crystal & system & functional & remark & quadrupole coupling C_Q of ¹¹⁵In [MHz] & field-gradient asymmetry η \\
\hline
In-Zn-O in the amorphous phase (In:Zn at. ratio 2:1) & In atom (neighbours O at 2.05, 2.05, 2.13, 2.13 and 2.48 Å; nearest metal Zn at 3.21 Å; 3.12 Å from the defect) at interstitial H (charge +1; as a hydroxyl; nearest metals Zn at 2.3 Å, Zn at 2.4 Å, In at 2.7 Å, Zn at 2.9 Å and In at 2.9 Å) & HSE06 on r2SCAN geometries & such values missed their lab check, which had only other elements; a learned potential made the glass & 218 & 0.78 \\
In-Zn-O in the amorphous phase (In:Zn at. ratio 5:1) & In atom (bonded to 5 O; 3.97 Å from the defect) at an O vacancy (charge +2; the missing O was bonded to 4 In; nearest metals In at 2.3 Å, In at 2.7 Å, In at 2.7 Å, In at 2.9 Å and In at 3.5 Å) & DFT (r2SCAN) & such values missed their lab check, which had only other elements; a learned potential made the glass; includes a lasting rearrangement of the glass & -147 & 0.60 \\